Simulation summary

When the WHF + F⁻ channel of DEA to gaseous WHF$_2$ is calculated with B2GP-PLYP-D3(BJ)//ωB97X-D3(BJ) (remark: not checked against measurements; a ground state's spin is unsure), the thermochemical threshold energy at 0 K is 2.55 eV.